Crystal, Symmetry, System, Functional, Remark, Result
CdIn2SrCl6, R3, -, HSE06, -, volume 31.4 Å3/atom
Co7Fe2, P-62m, -, PBEsol, -, magnetic moment per atom 1.70 Bohr magnetons per atom
C9H11NO3, P1, -, HSE06+D3, doubtful, harmonic average of the effective mass of holes over crystal directions 6.601 m_0
HfMnIr2Co2Al2, P-4m2, -, WC, -, calculated band gap E_g 0.00 eV
CuAsN2, Fdd2, I-42d-type ordering, PBEsol, -, calculated band gap E_g 0.00 eV
alpha-CO, -, uniaxial strain ∥ [001]: -1.2%, r2SCAN+D3(BJ), -, volume 19.9 Å3/atom
Mo3ZrSe2Te6, P3m1, -, HSE06, -, electronic density of states near the Fermi level (within about 0.4 eV) 0.135 states/eV per atom
ReFe, Pmma, -, PET-OMat-S (machine-learned potential), -, polycrystalline shear modulus in the Voigt-Reuss-Hill approximation 104.4 GPa; Young's modulus (Voigt–Reuss–Hill average) 277.7 GPa; Poisson's ratio ν_H in the Hill approximation 0.330; v_L (polycrystal) 5.098 km/s; v_t (polycrystal) 2.569 km/s; elastic-constant Debye temperature T_D 367.6 K
CoRb3H6, Fm-3m, -, r2SCAN, -, polycrystalline shear modulus in the Voigt-Reuss-Hill approximation 16.19 GPa; Young's modulus (Voigt–Reuss–Hill average) 40.23 GPa; C11 52.92 GPa; C12 12.57 GPa; C44 13.97 GPa
PdK2S2, Pbam, -, r2SCAN, -, E_form -1.06 eV/atom
Pb4S3Te, C2/m, uniaxial strain ∥ [100]: +0.75%, PBEsol, doubtful, harmonic average of the effective mass of holes over crystal directions 0.119 m_0
RhNiSi3Ge, P2/m, -, PBEsol, -, energy relative to the ordered Pm structure 11.52 meV atom⁻¹